DFT results

[LDA] SiGe [C2/c, no. 15], (001) facet, d_slab = 13.9 Å, hydrogen termination (remark: doubtful: it includes the strain energy of another functional's geometry): surface energy γ relative to the bulk crystal and gas-phase H2 = 0.233 J/m^2
[PET-OMat-S (machine-learned potential)] α-germanium, (311) facet, d_slab = 5.2 Å, hydrogen termination: surface energy γ relative to the bulk crystal and gas-phase H2 = 0.376 J/m^2
[PBEsol] 4H-silicon carbide, (10-10) facet, d_slab = 8.0 Å, hydrogen termination: surface energy γ relative to the bulk crystal and gas-phase H2 = -0.005 J/m^2
[LDA] silicon-I, (001) facet, d_slab = 13.6 Å, hydrogen termination: surface energy γ relative to the bulk crystal and gas-phase H2 = 0.167 J/m^2